Simulation summary

crystal & case & method & remark & average static electronic dipole polarizability [Å^3] \\
\hline
gaseous NiCl2(NH3) & name: amminedichloronickel & ωB97M-V without VV10//ωB97X-D3(BJ) & not checked against measurements & 10.1 \\